Computed values

CdSiN₂ in No. 122, (001) in-plane biaxial strain of +1.2%
functional: GGA-PBEsol
volume: 11.8 Å³ per atom

Co₂Ag₂CuNi in No. 12
functional: r²SCAN
density of states within about 0.4 eV of the Fermi level: 0.707 states/eV per atom
spin polarisation near the Fermi level: -60.12 %
largest spin moment on one atom: 2.056 μB

In₈AlGaP₆Sb₄ in No. 5
functional: HSE
calculated band gap: 0.56 eV

YFeGa in P4/nmm, +2% biaxial strain in the (110) plane
functional: r²SCAN
strain normal to the (110) plane: -0.848 %

La3Pd2Ge4 in C2/m, -0.5% uniaxial strain along [010]
functional: r²SCAN
longest distance from La to its first shell of neighbours: 3.375 Å
mean transverse strain: 0.201 %

Fe₈Co₄GaGe₃ in No. 215
functional: HSE
formation energy: -0.13 eV per atom

Al₈C₂S₇O in No. 8, (010) in-plane biaxial strain of +1.5%, no out-of-plane cell relaxation
functional: GGA-PBEsol
mean electron effective mass: 0.31 electron masses

CsAlTe₂ in No. 71, pressurized to 8 GPa
functional: MVS
calculated smallest direct gap: 2.344 eV